Calculated properties

HfO2 with an O3c vacancy next to two Sc atoms (Δμ(O) = −2.8 eV) by r2SCAN (Freysoldt) (remark: Fermi level 2 eV below the conduction edge) -> energy of formation 1.47 eV